At the r2SCAN+rVV10 level, a (101) slab of BaTm2S4 (space group Pnma) (S-terminated, with Tm beneath, from the bulk band edges) (remark: 4f levels left out) shows an electron affinity of 4.03 eV. According to r2SCAN+rVV10, the (121) surface of Ca2SnS4 (space group Pnma) (ending in S over 2 S, from the bulk band edges) has an electron affinity of 3.73 eV. At the r2SCAN level, a (10-10) slab of quartz-type boron arsenate (O-terminated, with half a layer of O, B (out of BAs), As (out of BAs), half a layer of O, O and O beneath, from the bulk band edges) shows an electron affinity of 4.58 eV. At the HSE06 level, a (110) slab of bismuth nickelate (BiNiO3) (space group P21/m) (O-terminated, with O and 2 Ni beneath, from the bulk band edges) shows an electron affinity of 5.91 eV. According to HSE06, a (11-20) slab of SrZn2F6 (space group P-31m) (terminated by 2 F, with F beneath, from the bulk band edges) has an electron affinity of 2.57 eV. According to HSE06, the (110) surface of Cu2Nb8O21 (space group C2/m) (ending in O over O and Nb2O, from the bulk band edges) has an electron affinity of 3.93 eV. According to r2SCAN+rVV10, the (101) surface of In3GaSb4 (space group I-42m) (ending in Sb over In, from the bulk band edges) has an electron affinity of 4.42 eV. According to r2SCAN+U, the (100) surface of Ni2Ge3O8 (space group C2/m) (ending in Ni over 2 O, from the bulk band edges) has an electron affinity of 2.75 eV. According to r2SCAN, a (011) slab of Ir3Si5 (space group P21/c) (Si-terminated, with half a layer of Si, half a layer of Ir4Si2, Ir, half a layer of Si, Si, Si and IrSi beneath, from the bulk band edges) has an electron affinity of 3.99 eV. At the r2SCAN+U level, the (010) surface of Ba4Y2Fe2O11 (space group Pmc21) (ending in O over 2 O, from the bulk band edges) shows an electron affinity of 4.25 eV. At the r2SCAN level, a (110) slab of Y3VO7 (space group C2221) (O-terminated, with O and O beneath, from the bulk band edges) shows an electron affinity of 4.70 eV. According to r2SCAN, a (011) slab of Sr2InIrO6 double perovskite (O-terminated, with Sr beneath, from the bulk band edges) has an electron affinity of 4.31 eV.